DFT (r2SCAN) predicts that Y3Pt4Ge2 [C2/m] has a mean net atomic charge of Y from Bader analysis of 1.82 e, a mean net atomic charge of Pt from Bader analysis of -1.37 e and a mean net atomic charge of Ge from Bader analysis of 0.01 e.
r²SCAN+U predicts that BaMn2Fe4O11 [Cc] has a principal component of the electric field gradient at the barium site of -6.82 ×10²¹ V/m², an asymmetry parameter of the electric field gradient at Ba of 0.05, a Ba NQCC (absolute value) of 38.9 MHz and a highest nuclear quadrupole resonance frequency of barium of 19.5 MHz.
hybrid DFT (HSE06) gives CaPu2F7 [R-3m] a calculated Eg of 0.00 eV.
DFT (r2SCAN) predicts that FeNi14P [P4/mmm] has a magnetic moment of 0.74 μ_B/atom.
DFT (r2SCAN) predicts that TaNb6In [Pm-3] has a B0 of 174 GPa.
hybrid DFT (HSE06) predicts that Li3YPu2S6 [C2/m] has a calculated minimum direct band gap of 2.49 eV.
r²SCAN+U gives pyroxene CaNiGe2O6 a second-order elastic constant C11 of 215 GPa, a second-order elastic constant C12 of 79.7 GPa, a second-order elastic constant C13 of 78.8 GPa, a second-order elastic constant C22 of 155 GPa, a second-order elastic constant C23 of 71.6 GPa and a second-order elastic constant C33 of 224 GPa.
DFT (r2SCAN) predicts that Ta3VW4 [P4/mmm] has a calculated band gap with SOC of 0.00 eV.